* hexagonal hafnium monosulfide in #194: PBEsol formation energy from the elements -1.57 eV per atom
* tetragonal Ba₂CaSe₂F₂ in #115: r2SCAN formation energy from the elements -3.06 eV per atom
* ZrW2O8 in P-3m1: N12 (remark: doubtful: it includes the strain energy of another functional's geometry) formation energy from the elements -2.43 eV per atom
* MnRhNi6 in Fmmm: r2SCAN (remark: doubtful: it includes the strain energy of another functional's geometry) formation energy from the elements -0.08 eV per atom
* verbeekite (palladium diselenide): r²SCAN+D3(BJ) formation energy from the elements -0.33 eV per atom
* tetragonal Ba₄Ti₃Se₁₀ in #139: HSE06 formation energy from the elements -1.70 eV per atom
* trigonal Nb₃Mn₅Co₃Zn in #156: PET-OMat-S (machine-learned potential) formation energy from the elements -0.15 eV per atom
* monoclinic Ga₂Ge₂Te₇ in #12: r2SCAN formation energy from the elements 0.04 eV per atom